DFT results

Crystal	Symmetry	System	Functional	E<sub>surf</sub> [J m⁻²]
rhombohedral ordered PbS<sub>0.5</sub>Se<sub>0.5</sub>(11-20) slab	R-3m	6.4 Å thin film	GGA-PBEsol	0.61